We ran r²SCAN on RhCoP(100) surface (P4/nmm, no. 129) (thickness t = 8.7 Å) and found that its density of states N(E) averaged over approximately E_F ± 0.2 eV is 0.930 states/eV per atom.

When a neutral Cr antisite on the Cu site in BaCuCrAs2 (I-4m2, no. 119) (25-atom simulation cell) is calculated with PBEsol (remark: doubtful), the density of states N(E) averaged over approximately E_F ± 0.4 eV is 0.545 states/eV per atom, the spin polarization P close to the Fermi level is 46.73 %, the M_tot per cell is 10.7 μ_B and the maximum local spin moment is 2.652 μ_B.